According to optB88-vdW//rev-vdW-DF2, Ru(cyclo[CH2CHCHCHCHCH])(CO)3 adsorbed on Ru(0001) (remark: the same calculation in rev-vdW-DF2 missed its lab check; some starts fell apart, so it may be short-lived) has a formation energy relative to Ru(s), CH₄(g), H₂O(g) and H₂(g) of 8.53 eV.